compound	symmetry	case	functional	result
PtSnSe	Pca21	-	r2SCAN meta-GGA	maximum eigenvalue of the hole effective-mass tensor 0.62 m_e; splitting between the top two valence bands at the VBM 0.73 eV; smallest splitting between the lowest and next conduction bands near the conduction band minimum 0.25 eV; smallest energy separation to the next band among states near the valence band maximum 0.25 eV; average effective mass of the heavier carrier 0.38 m_e
NaPbBi	Cmmm	-	r²SCAN+rVV10, for the best-conducting or the mean polarisation	ħω_p of the lowest plasmon (most conductive polarisation or polarisation average) 12.77 eV
InTiS2	R-3m	-	r2SCAN meta-GGA	calculated density 4.38 g cm⁻³; E_compound − E_competing phases 18 meV per atom; DOS at the Fermi level 0.53 per eV per atom
SrAg4Sb2	R-3m	compare: mixture	PBE against the same mixture	PBE decomposition energy E_d (compound minus competing-phase mixture) 12 meV per atom
YNiC	P42/mmc	temperature: 1200	PET-MAD, by classical dynamics at 300 K	linear CTE at 300 K (MD, universal potential) 7.0 ppm/°C
La3Tl4Ge	I4/mcm	-	r2SCAN meta-GGA	volume 29.2 Å3/atom
Ba2ScAsO6	Fm-3m	-	r2SCAN meta-GGA	volume 12.8 Å3/atom
Ti3PdC2	P63/mmc	-	r2SCAN meta-GGA	enthalpy of formation -0.87 eV per atom
SrGaGe	P3m1	-	DFT (PBEsol)	volume 24.2 Å3/atom
LiSr2AgAs2	P-6m2	-	r²SCAN+rVV10	enthalpy of formation -1.07 eV per atom
AgCdTeI	Cc	-	r²SCAN+rVV10	volume 34.8 Å3/atom
BaCaGa4O8	Imm2	-	r2SCAN meta-GGA	calculated density 4.97 g cm⁻³; E_compound − E_competing phases -9 meV per atom; cohesive energy of the solid 5.20 eV per atom
PbTiO3	R3m	-	r²SCAN+rVV10	net spin moment 0.00 μB per atom
ilmenite-type ZnGeO3	-	-	TASK	computed E_g 4.17 eV
MnAlB	Cmcm	-	DFT (PBE)	net spin moment 0.00 μB per atom
NaNi2O4	Pm	-	r2SCAN meta-GGA	calculated density 4.47 g cm⁻³; cohesive energy of the solid 4.34 eV per atom; DOS at the Fermi level 0.07 per eV per atom